PBE run on ZnCd₂NiSe₄ (No. 6) finished: volume = 25.6 Å^3/atom
GW (G0W0@PBE) run on GeSi₂ (No. 164), (0001) plane strained biaxially by +2.4% finished: calculated band gap Eg = 0.75 eV
MACE-MPA-0 (machine-learned potential) run on CuRh₄Ta₂Ti₃ (No. 99) finished: C44 = 70.56 GPa, Poisson's ratio νH in the Hill approximation = 0.361, isotropic aggregate VP = 5.034 km/s, shear sound speed (polycrystalline) = 2.345 km/s, θD^el = 317.6 K
SevenNet-0 (machine-learned potential) run on HfZrNbN3 (Imm2) finished: heat of formation = -1.51 eV/atom
PBEsol run on Y2In3AlN6 (Cm) finished: heat of formation = -0.69 eV/atom
r²SCAN run on pyrite-type PtP2 (Pa-3) finished: incompressibility = 193 GPa
rev-vdW-DF2 run on PtHfS₄ (No. 10), (100) plane strained biaxially by +2.4% finished: volume = 20.9 Å^3/atom
rigid-ion Morse (force field) run on ordered Mg₁.₅Zn₀.₅GeO₄ (No. 166) finished: volume = 10.3 Å^3/atom
revPBE run on ordered HgTe₀.₅S₀.₅ (No. 166) finished: DOS at EF = 0.544 states/eV per atom
r²SCAN run on MnIrCa₂O₆ (No. 14) finished: largest atomic spin magnetic moment = 3.700 μB
MACE-MPA-0 (machine-learned potential) run on Ir₃CaSrO₈ (No. 160) finished: heat of formation = -1.60 eV/atom
SevenNet-l3i5 (machine-learned potential) run on Rh₃Si₂Se₂ (No. 166) finished: volume = 15.5 Å^3/atom
GW (G0W0@PBE) run on LiNbO3-type ZnGeO3 (R3c) finished: calculated minimum direct energy gap = 2.988 eV
SevenNet-0 (machine-learned potential) run on PbNi₄MgSi₂ (No. 187) (remark: doubtful: it relaxed to a cell whose proportions differ from the given one's by over 8%) finished: volume = 14.6 Å^3/atom
RPBE run on Ni₃Rh₄Fe₇ (No. 6) finished: calculated band gap Eg = 0.00 eV
PBEsol run on Mg6WSeO12 (R-3) finished: ρ = 4.732 g/cc, average nearest-neighbor distance = 1.909 Å, a-axis length = 8.503 Å, c-axis length = 10.10 Å, average Se-site bond length (6 nearest neighbors) = 1.820 Å